LiFe6Ge4 in R-3m
functional: r²SCAN+SOC
m_orb(Fe) for M ∥ c: 0.058 Bohr magnetons
m_orb(Fe) for M ∥ a: 0.054 Bohr magnetons

MoPt9In2 in P4/mmm
functional: r²SCAN+SOC
m_orb(Mo) for M ∥ c: 0.048 Bohr magnetons
m_orb(Mo) for M ∥ a: 0.026 Bohr magnetons

HfVSe4 in C2/m
functional: r²SCAN+SOC
orbital moment μL of Hf for spins parallel to [0.33 0 1]: -0.008 Bohr magnetons
orbital moment μL of V for spins parallel to [0.33 0 1]: -0.031 Bohr magnetons

Pd4PtAg in Fddd
functional: r²SCAN+SOC
m_orb(Pt) for M ∥ b: 0.161 Bohr magnetons

YMn4Al8 in I4/mmm
functional: r²SCAN+SOC
m_orb(Mn) for M ∥ c: 0.021 Bohr magnetons
m_orb(Mn) for M ∥ a: 0.015 Bohr magnetons

Zr3CoC in Cmcm
functional: r²SCAN+SOC
m_orb(Co) for M ∥ c: 0.053 Bohr magnetons

MnNi12Sn3 in P4/mmm
functional: r²SCAN+SOC
m_orb(Mn) for M ∥ c: 0.014 Bohr magnetons
m_orb(Mn) for M ∥ a: 0.016 Bohr magnetons

YMnRu in Imma
functional: r²SCAN+SOC
m_orb(Mn) for M ∥ a: 0.011 Bohr magnetons
m_orb(Mn) for M ∥ c: 0.006 Bohr magnetons

FeRh5Ga4 in P4/mmm
functional: r²SCAN+SOC
m_orb(Fe) for M ∥ c: 0.051 Bohr magnetons
m_orb(Fe) for M ∥ a: 0.052 Bohr magnetons

CrSnF4 in I41md
functional: r²SCAN+SOC
m_orb(Cr) for M ∥ a: -0.016 Bohr magnetons

LaFeGaAl2 in P4/mmm
functional: r²SCAN+SOC
m_orb(Fe) for M ∥ b: 0.036 Bohr magnetons
m_orb(Fe) for M ∥ a: 0.034 Bohr magnetons

Co4Ni3Pt in Pmma
functional: r²SCAN+SOC
m_orb(Pt) for M ∥ c: 0.093 Bohr magnetons
m_orb(Pt) for M ∥ b: 0.096 Bohr magnetons

Y2Fe17C3 in R-3m
functional: r²SCAN+SOC
m_orb(Y) for M ∥ c: -0.007 Bohr magnetons
m_orb(C) for M ∥ c: -0.003 Bohr magnetons
m_orb(Y) for M ∥ a: -0.007 Bohr magnetons
m_orb(C) for M ∥ a: -0.005 Bohr magnetons

MoPd12Sn3 in P4/mmm
functional: r²SCAN+SOC
m_orb(Mo) for M ∥ c: -0.014 Bohr magnetons
m_orb(Mo) for M ∥ a: -0.020 Bohr magnetons

V6FeRu in Cmmm
functional: r²SCAN+SOC
m_orb(Fe) for M ∥ a: 0.029 Bohr magnetons
m_orb(Fe) for M ∥ c: 0.028 Bohr magnetons
m_orb(Ru) for M ∥ c: 0.006 Bohr magnetons

Fe2Pd2Au in C2/m
functional: r²SCAN+SOC
orbital moment μL of Fe for spins parallel to [1 0 0.44]: 0.051 Bohr magnetons
orbital moment μL of Pd for spins parallel to [1 0 0.44]: 0.030 Bohr magnetons
orbital moment μL of Au for spins parallel to [1 0 0.44]: 0.031 Bohr magnetons
m_orb(Fe) for M ∥ b: 0.046 Bohr magnetons
m_orb(Pd) for M ∥ b: 0.029 Bohr magnetons

Zr2CoRh in Pmn2_1
functional: r²SCAN+SOC
m_orb(Co) for M ∥ c: 0.050 Bohr magnetons

TaCo4B2 in Cmmm
functional: r²SCAN+SOC
m_orb(Ta) for M ∥ b: -0.024 Bohr magnetons
m_orb(B) for M ∥ b: 0.006 Bohr magnetons
m_orb(Ta) for M ∥ a: -0.014 Bohr magnetons

MnNi3 in P6_3/mmc
functional: r²SCAN+SOC
m_orb(Mn) for M ∥ c: 0.014 Bohr magnetons
m_orb(Mn) for M ∥ a: 0.013 Bohr magnetons

Ti3Co2Rh in P4/mmm
functional: r²SCAN+SOC
m_orb(Rh) for M ∥ a: 0.008 Bohr magnetons

ScHfNi10 in Pmmm
functional: r²SCAN+SOC
m_orb(Hf) for M ∥ b: -0.010 Bohr magnetons

NiRh3Pt4 in I4/mmm
functional: r²SCAN+SOC
m_orb(Ni) for M ∥ c: 0.047 Bohr magnetons
m_orb(Pt) for M ∥ c: 0.069 Bohr magnetons
Ni orbital moment for magnetization along [110]: 0.024 Bohr magnetons
Pt orbital moment for magnetization along [110]: 0.073 Bohr magnetons

RbTl2MnCl5 in I4/mcm
functional: r²SCAN+SOC
m_orb(Mn) for M ∥ c: 0.005 Bohr magnetons
m_orb(Mn) for M ∥ a: 0.006 Bohr magnetons

Ag2CrV2S6 in C2/m
functional: r²SCAN+SOC
orbital moment μL of Cr for spins parallel to [1 0 0.15]: -0.016 Bohr magnetons
orbital moment μL of Cr for spins parallel to [0.07 0 1]: -0.012 Bohr magnetons